Q: What does PBEsol give for LaIrP (space group I41md) (-2.25% biaxial strain in the (110) plane) (remark: without LO-TO splitting)?
A: The highest zone-center phonon frequency is 366 cm⁻¹.

Q: What does r2SCAN+D3(BJ) give for AlB3N2P2 (space group Cm)?
A: The volume is 12 Å³ per atom.

Q: What does LDA give for Cd3ZnSe4 (space group Pm) (+1.6% uniaxial strain along [100])?
A: The volume is 26 Å³ per atom.

Task: estimate the PBEsol result for Al5PAs4 (space group R3m).
Answer: hole mass (harmonic mean over directions) 0.264 m_e

Q: What does PBEsol give for LiInSn2O6 (space group R3)?
A: The density is 6.309 g/cm³, the mean distance to the nearest neighbour is 2.057 Å, the lattice constant a is 5.353 Å, the lattice constant c is 14.48 Å and the mean distance from the Sn site to its 6 nearest neighbours is 2.088 Å.

Task: estimate the PBE+D3(BJ) result for Mo3ReS8 (space group Pmm2) (-3% biaxial strain in the (010) plane).
Answer: volume 16 Å³ per atom

Q: What does PBE give for B2 ScMg (space group Pm-3m)?
A: The density is 2.470 g/cm³, the mean distance to the nearest neighbour is 3.116 Å, the lattice constant a is 3.598 Å and the mean distance from the Sc site to its 8 nearest neighbours is 3.116 Å.
In experiments on ScMg (Pm-3m), a = 3.597 Å (CsCl type, 298 K).

Task: estimate the LDA+SOC result for B1 indium nitride (+2.4% biaxial strain in the (001) plane).
Answer: calculated band gap 0.0 eV
Measurements on unstrained InN (wurtzite, P63mc) find a band gap of 0.7 eV (298 K, approximate).